Calculations on Pb₃SiO₈ in P3₂21, No. 154 with r2SCAN yield a volume per atom of 12.5 Å³ per atom.
With r²SCAN+rVV10, we obtain for HfSBr in Pmmn, No. 59 an absolute reflectance anisotropy between polarizations at 633 nm of 80 points.